First-principles data

## Ti2TaNbSi2Ge2 (Pmm2), +1% biaxial strain in the (010) plane
PET-OMAD-S (machine-learned potential) results
volume per atom: 15.6 Å³ per atom